Computed values

With WC, we obtain for Sr2Ca4La (P3m1) (remark: doubtful: it includes the strain energy of another functional's geometry) an energy of formation of 0.1 eV per atom.
With DFT (PBEsol), we obtain for HfTi4N5 (I4/mmm) an energy of formation of -1.9 eV per atom.
With AM05, we obtain for Cs2PdH4 (No. 139) an energy of formation of -0.3 eV per atom.
Calculations on Nb5Pt (No. 65) with DFT (PBEsol) yield an energy of formation of -0.2 eV per atom.
With hybrid DFT (HSE06), we obtain for NbVMo3 (No. 63) (remark: doubtful: it includes the strain energy of another functional's geometry) an energy of formation of -0.1 eV per atom.
Calculations on Ga2SSe2 (No. 8) with DFT (PBEsol) yield an energy of formation of -0.6 eV per atom.
With PET-OMat-S (machine-learned potential), we obtain for Pd4SeS7 (P3m1) (remark: doubtful: it includes the strain energy of another functional's geometry) an energy of formation of -0.2 eV per atom.
With PET-OMat-S (machine-learned potential), we obtain for PdNi2Al3 (P4/mmm) an energy of formation of -0.7 eV per atom.
With SCAN+rVV10, we obtain for SnPb3Se2Te2 (No. 42) an energy of formation of -0.4 eV per atom.
Calculations on AuCuGe4P4 (No. 13) with PET-OMAD-S (machine-learned potential) yield an energy of formation of 0.1 eV per atom.
Calculations on ZrCd (No. 129) with hybrid DFT (HSE06) (remark: doubtful: it includes the strain energy of another functional's geometry) yield an energy of formation of -0.1 eV per atom.
Calculations on Y4TeSSe4 (No. 8) with DFT (r2SCAN) yield an energy of formation of -2.2 eV per atom.
With DFT (PBEsol), we obtain for BaSeAs2O8 (C2/m) an energy of formation of -1.4 eV per atom.
Calculations on barium nickel trioxide (No. 186) with DFT (PBEsol) yield an energy of formation of -1.8 eV per atom.
Calculations on Hf2ZrAlN (No. 36) with AM05 (remark: doubtful: it includes the strain energy of another functional's geometry) yield an energy of formation of -1.0 eV per atom.
With PET-OMat-S (machine-learned potential), we obtain for Sc3TiNi3Pd (No. 15) an energy of formation of -0.5 eV per atom.
Calculations on Ge6TeSe5 (Cm) with PBEsol+SOC (remark: doubtful: it includes the strain energy of another functional's geometry) yield an energy of formation of -0.2 eV per atom.
With DFT (PBEsol), we obtain for Co3Pt2NiSi3 (No. 156) an energy of formation of -0.5 eV per atom.
With DFT (PBEsol), we obtain for CsScMnBr6 (No. 149) an energy of formation of -1.6 eV per atom.
With BEEF-vdW, we obtain for MgLu3Rh3Zn2 (Amm2) (remark: doubtful: it includes the strain energy of another functional's geometry) an energy of formation of -0.7 eV per atom.
With hybrid DFT (HSE06), we obtain for NbRuCoAg (Pmmm) (remark: doubtful: it includes the strain energy of another functional's geometry) an energy of formation of 0.1 eV per atom.
With DFT (LDA), we obtain for Ti2Ir2SiGe (No. 187) an energy of formation of -0.8 eV per atom.
Calculations on VB3 (No. 12) with DFT (LDA) (remark: doubtful: it includes the strain energy of another functional's geometry) yield an energy of formation of -0.6 eV per atom.
With r2SCAN+D3(BJ)-ATM, we obtain for KZrF5 (No. 71) an energy of formation of -3.8 eV per atom.